Simulation summary

At the r2SCAN+rVV10 with HSE06 band edges level, Pbcn W2C(101) on P-3m1 MgI2(0001) (remark: this method failed a lab check: a barrier's change between two metals on one substrate) shows a Schottky barrier height for electrons of 0.69 eV and a Schottky barrier height for holes of 3.45 eV.